r²SCAN predicts that Ir on Al's site in YAG (Y3Al5O12) [Ia-3d] (on the 16a site with 6 O neighbours at a mean 1.92 Å) (remark: the spin is unsure) has a local magnetic moment on the Ir atom in charge state +3, within its PAW sphere of 1.57 Bohr magnetons, a local magnetic moment on the Ir atom in charge state +2, within its PAW sphere of 1.21 Bohr magnetons and a local magnetic moment on the Ir atom in charge state +1, within its PAW sphere of 0.70 Bohr magnetons.